{"compound": "ZrSnS₄(100) surface", "space_group": "P2₁, monoclinic", "system": "thickness t = 12.5 Å", "method": "HSE12", "electron affinity [eV]": 5.71}
{"compound": "Mg2WPd9", "space_group": "P4/mmm", "method": "HISS", "calculated E_gap [eV]": 0.00}
{"compound": "Ag5Cu", "space_group": "Cm", "system": "(010) surface, 4.2 Å film", "method": "DFT (r2SCAN)", "mean nearest-neighbour distance [Å]": 2.698, "separation of the film's two opposite outermost atomic planes [Å]": 2.869, "separation of the closest pair of atoms [Å]": 2.355}
{"compound": "BiSb₅Se₆Te₃", "space_group": "P1, triclinic", "system": "neutral V_Sb (site 1 of 5), 30-atom cell, chemical potentials of the pure elements", "method": "HSE06+D3(BJ)", "remark": "doubtful: it includes the strain energy of another functional's geometry", "formation enthalpy [eV]": 2.45}
{"compound": "Rb₄K₂AsP", "space_group": "C2/m, monoclinic", "method": "DFT (r2SCAN)", "formation energy per atom [eV atom⁻¹]": -0.38}
{"compound": "Lu₂Sc₄Zn₅Si", "space_group": "C2/m, monoclinic", "method": "DFT (r2SCAN)", "mean separation ⟨d⟩ between scandium and its 8 closest neighbors [Å]": 2.919, "mean separation ⟨d⟩ between lutetium and its 8 closest neighbors [Å]": 2.913}
{"compound": "Hg₂Mo₂O₇", "space_group": "P2/c, monoclinic", "method": "r2SCANh", "calculated widest band gap in the vicinity of the Fermi level [eV]": 3.257, "calculated electronic gap between occupied and empty levels [eV]": 3.257}
{"compound": "LaCr₆S₈", "space_group": "R3̄, rhombohedral", "method": "DFT-PBEsol", "length of lattice vector a [Å]": 8.583, "c-axis length [Å]": 10.96}
{"compound": "Mn₂CoZn", "system": "film, in (110) orientation,, thickness of about 8 Å, with substitution of the outermost Zn by Mg", "method": "hybrid DFT (HSE06)", "calculated E_gap [eV]": 0.00}
{"compound": "CsIn₃", "space_group": "F222, orthorhombic", "system": "neutral V_Cs (16-fold site), 24-atom simulation cell, In-rich chemical potentials", "method": "DFT-PBEsol", "formation enthalpy [eV]": 0.54}
{"compound": "AgHgF₆", "space_group": "P1̄, triclinic", "system": "neutral Hgᵢ, supercell size: 32 atoms", "method": "DFT-PBEsol", "remark": "doubtful: the average over energy may be far from the value at the Fermi level itself, and can even change the other way", "density of states within about 0.4 eV of the Fermi energy [states/eV per atom]": 0.240}
{"compound": "TaNbW₆", "space_group": "Imm2, orthorhombic", "method": "BEEF-vdW", "density of states within about 0.2 eV of the Fermi energy [states/eV per atom]": 0.361}
{"compound": "Ti₇Nb₃(100) surface", "space_group": "C2/m, monoclinic", "system": "thickness t = 13.0 Å", "method": "DFT (r2SCAN)", "work function [eV]": 3.76}
{"compound": "KAuCl₂(100) surface", "space_group": "C2/m, monoclinic", "system": "thickness t = 12.2 Å", "method": "DFT (r2SCAN)", "VBM depth below vacuum [eV]": 6.52}
{"compound": "Zr₂PS₂", "space_group": "R3̄m, rhombohedral", "system": "N_S, substitution level 1/14", "method": "r2SCAN+SOC", "density of states within about 0.4 eV of the Fermi energy [states/eV per atom]": 0.239}
{"compound": "LiF₂H", "space_group": "R3̄m, rhombohedral", "system": "neutral V_Li, 32-atom cell, chemical potentials of the pure elements", "method": "mBEEF", "remark": "doubtful: it includes the strain energy of another functional's geometry", "formation enthalpy [eV]": 7.92}
{"compound": "Pt3Ni5", "space_group": "C2/m", "system": "Pd substituting for Pt (site 2 of 2), 1 in 9", "method": "DFT (r2SCAN)", "density of states within about 0.4 eV of the Fermi energy [states/eV per atom]": 0.965, "spin polarization P close to the Fermi level [%]": -58.20, "net magnetic moment of the simulation cell (spin only) [μ_B]": 14.69, "maximum atom-resolved spin moment [μ_B]": 0.943}
{"compound": "Cs2TaI6", "space_group": "Fm-3m", "system": "(111) surface, 19.7 Å film", "method": "DFT-PBEsol", "work function [eV]": 3.88}
{"compound": "Ba₂Cu₄Zn₅(100) surface", "space_group": "C2/m, monoclinic", "system": "thickness t = 15.3 Å", "method": "DFT (r2SCAN)", "mean nearest-neighbour distance [Å]": 2.555, "separation of the film's two opposite outermost atomic planes [Å]": 14.94, "separation of the closest pair of atoms [Å]": 2.331}
{"compound": "Fe₁₀GaAl₅", "space_group": "C2, monoclinic", "system": "neutral V_Fe (11-fold site), 32-atom cell, chemical potentials of the pure elements", "method": "r2SCAN+rVV10", "remark": "doubtful: it includes the strain energy of another functional's geometry", "formation enthalpy [eV]": 0.16}
{"compound": "MgCu₅(110) surface", "space_group": "C2/m, monoclinic", "system": "thickness t = 10.0 Å", "method": "LDA (VWN)", "density of states within about 0.2 eV of the Fermi energy [states/eV per atom]": 0.343}
{"compound": "Sc₄C₃", "space_group": "I4̄3d, cubic", "system": "Te_Sc, substitution level 1/16", "method": "hybrid DFT (HSE06)", "remark": "doubtful: it includes the strain energy of another functional's geometry", "substitution energy [eV]": 5.06}
{"compound": "Ru₄RhAl₅(101) surface", "space_group": "P4/m, tetragonal", "system": "thickness t = 10.8 Å", "method": "DFT (r2SCAN)", "surface energy per unit area [J m-2]": 2.79}
{"compound": "TaCu₂Al", "space_group": "P4mm, tetragonal", "system": "Ga_Al, substitution level 1/8", "method": "MACE-MPA-0 (machine-learned potential)", "substitution energy [eV]": 0.29}
{"compound": "Ni3Cu2Ga", "space_group": "Cmmm", "system": "(100) surface, 5.5 Å film", "method": "DFT (LDA)", "calculated E_gap [eV]": 0.00}
{"compound": "aluminum diboride", "space_group": "P3̄m1, trigonal", "system": "Re_Al, substitution level 1/18", "method": "DFT-PBEsol", "substitution energy [eV]": 0.01}
{"compound": "NbVSb₄(010) surface", "space_group": "Cm, monoclinic", "system": "thickness t = 7.2 Å", "method": "DFT (r2SCAN)", "density of states within about 0.2 eV of the Fermi energy [states/eV per atom]": 0.566}
{"compound": "Cr2TiO4", "space_group": "Fddd", "system": "neutral O interstitial, 28-atom cell, from the pure elements", "method": "r2SCAN+rVV10", "remark": "doubtful: it relaxed to a cell whose proportions differ from the given one's by over 8%", "formation enthalpy [eV]": -1.74}
{"compound": "Ba₂Zn₂PAsO", "space_group": "Cm, monoclinic", "system": "Cu_Zn (site 2 of 2), substitution level 1/8", "method": "TASK", "calculated widest band gap in the vicinity of the Fermi level [eV]": 1.499, "calculated electronic gap between occupied and empty levels [eV]": 0.000}
{"compound": "Rb₂OsO₂F₄", "space_group": "C2/m, monoclinic", "method": "SOGGA", "calculated widest band gap in the vicinity of the Fermi level [eV]": 2.150, "calculated electronic gap between occupied and empty levels [eV]": 1.196}
{"compound": "Zr₃NbC₂N₂(112̄0) surface", "space_group": "P6̄m2, hexagonal", "system": "thickness t = 4.8 Å", "method": "DFT (r2SCAN)", "mean nearest-neighbour distance [Å]": 2.106, "separation of the film's two opposite outermost atomic planes [Å]": 3.107, "separation of the closest pair of atoms [Å]": 2.039}
{"compound": "TiPt4Pd3Si8", "space_group": "Pm", "system": "Ru substituting for Pt (site 3 of 4), 1 in 8", "method": "DFT-PBEsol", "density of states within about 0.4 eV of the Fermi energy [states/eV per atom]": 0.386}